Compound; Space group; Case; Theory; Result; experimental value
Cr2ZrTiN4; Pmm2; -; MACE-MPA-0 (machine-learned potential); lowest optical phonon at the zone centre (negative if imaginary) 71.97 cm⁻¹; -
orthorhombic ordered Ba0.5Sr0.5HfO3; Imm2, No. 44; -; r2SCAN meta-GGA; "lowest optical phonon at the zone centre (negative if imaginary) 26.07 cm⁻¹; mean electronic relative permittivity 4.213; long-wavelength refractive index (mean over directions) 2.052"; -
rhombohedral Al2CS; R3m, No. 160; +1% uniaxial strain along [1-100]; DFT (PBEsol); lowest optical phonon at the zone centre (negative if imaginary) 141.9 cm⁻¹; -
tetragonal TiInN2; P4/mmm, No. 123; -; RPBE; lowest optical phonon at the zone centre (negative if imaginary) -148.5 cm⁻¹; -
Pt2Si; I4/mmm; +1% biaxial strain in the (001) plane, other dimensions held; DFT (PBEsol); lowest optical phonon at the zone centre (negative if imaginary) 134.3 cm⁻¹; -
cubic Cu2AuAl; Fm-3m, No. 225; at 5 GPa; PET-OMat-S (machine-learned potential); lowest optical phonon at the zone centre (negative if imaginary) 159.6 cm⁻¹; -
trigonal ordered Hg0.5Cd0.5S0.5Te0.5; P3m1, No. 156; -; Stillinger-Weber (force field); lowest optical phonon at the zone centre (negative if imaginary) 60.08 cm⁻¹; -
SnO; -; sheet, -1% biaxial strain in its plane; DFT (PBE); lowest optical phonon at the zone centre (negative if imaginary) 105.6 cm⁻¹; -
rhombohedral AlBN2; R3m, No. 160; -; DFT (PBE); lowest optical phonon at the zone centre (negative if imaginary) 305.8 cm⁻¹; -
orthorhombic PbCaO2; Pmma, No. 51; -; MACE-MPA-0 (machine-learned potential); lowest optical phonon at the zone centre (negative if imaginary) 64.29 cm⁻¹; -
Al2PBi; P3m1; -; DFT (PBEsol); lowest optical phonon at the zone centre (negative if imaginary) 24.95 cm⁻¹; -
ScSbSeTe2; -; sheet; DFT (PBE); lowest optical phonon at the zone centre (negative if imaginary) 43.87 cm⁻¹; -
cubic KMgH3 (potassium magnesium hydride); Pm-3m, No. 221; +0.75% biaxial strain in the (001) plane; DFT (PBEsol); lowest optical phonon at the zone centre (negative if imaginary) 186.0 cm⁻¹; -
HfTi2V2N5; R3m; -; MACE-MPA-0 (machine-learned potential); lowest optical phonon at the zone centre (negative if imaginary) 87.35 cm⁻¹; -
alpha-zirconium; -; -; DFT (PBEsol); lowest optical phonon at the zone centre (negative if imaginary) 62.42 cm⁻¹; -
wurtzite mercuric telluride; -; -0.75% biaxial strain in the (11-20) plane; Stillinger-Weber (force field); lowest optical phonon at the zone centre (negative if imaginary) 37.56 cm⁻¹; -
rhombohedral ordered In0.8Ga0.2As; R3m, No. 160; -; PET-MAD-S 1.6 (machine-learned potential); lowest optical phonon at the zone centre (negative if imaginary) 32.23 cm⁻¹; -
cubic Cs2TiCl6 (cesium hexachlorotitanate); Fm-3m, No. 225; at 4.5 GPa; PET-OMat-S+D3(BJ) (machine-learned potential); lowest optical phonon at the zone centre (negative if imaginary) 68.31 cm⁻¹; -
spinel zinc thiochromite; -; -0.5% uniaxial strain along [001]; DFT (PBE); lowest optical phonon at the zone centre (negative if imaginary) 122.7 cm⁻¹; -
monoclinic ordered Mg0.25Cd0.75S0.375Se0.625; Cm, No. 8; -; MACE-MPA-0 (machine-learned potential); lowest optical phonon at the zone centre (negative if imaginary) 29.93 cm⁻¹; -
WC-type niobium mononitride; -; +0.5% biaxial strain in the (0001) plane; PET-MAD-S 1.6 (machine-learned potential); lowest optical phonon at the zone centre (negative if imaginary) 495.2 cm⁻¹; -
LaBi2AlO6; R3; -; MACE-MPA-0 (machine-learned potential); lowest optical phonon at the zone centre (negative if imaginary) 69.50 cm⁻¹; -
wurtzite H4NF; -; +0.5% biaxial strain in the (0001) plane; DFT-LDA; "lowest optical phonon at the zone centre (negative if imaginary) 58.20 cm⁻¹; mean electronic relative permittivity 1.841; long-wavelength refractive index (mean over directions) 1.357; birefringence (extraordinary less ordinary index) 0.001"; unstrained H4NF (solid, P63mc): refractive index 1.315 (at 589 nm, hexagonal)
tetragonal ordered BaHg0.5Zn0.5O2; P4/mmm, No. 123; -; MACE-MPA-0 (machine-learned potential); lowest optical phonon at the zone centre (negative if imaginary) 45.48 cm⁻¹; -
orthorhombic ordered In0.5Ga0.5P0.5Sb0.5; Pmm2, No. 25; on the lattice of InGaAsSb; DFT (PBEsol); lowest optical phonon at the zone centre (negative if imaginary) 60.47 cm⁻¹; -
hcp iridium; -; -; DFT-LDA; lowest optical phonon at the zone centre (negative if imaginary) 129.9 cm⁻¹; -
rhombohedral InGaZnO4 (IGZO); R3m, No. 160; -1.2% biaxial strain in the (0001) plane; PET-OMat-S (machine-learned potential); lowest optical phonon at the zone centre (negative if imaginary) 84.96 cm⁻¹; -
rhombohedral ordered Sc0.5In0.5N; R-3m, No. 166; +3% biaxial strain in the (11-20) plane; DFT (PBE); lowest optical phonon at the zone centre (negative if imaginary) 88.79 cm⁻¹; -
tetragonal Cd2ZnTe3; I-4m2, No. 119; -3% uniaxial strain along [001]; PET-OMAD-S+D3(BJ) (machine-learned potential); lowest optical phonon at the zone centre (negative if imaginary) 32.62 cm⁻¹; -
orthorhombic Ti2N2O; Cmc21, No. 36; -; MACE-MPA-0 (machine-learned potential); lowest optical phonon at the zone centre (negative if imaginary) 79.64 cm⁻¹; -
rhombohedral TiVC; R3m, No. 160; -; MACE-MPA-0 (machine-learned potential); lowest optical phonon at the zone centre (negative if imaginary) 204.7 cm⁻¹; -
tetragonal Hf2WC3; I4/mmm, No. 139; -; r2SCAN meta-GGA; lowest optical phonon at the zone centre (negative if imaginary) 118.9 cm⁻¹; -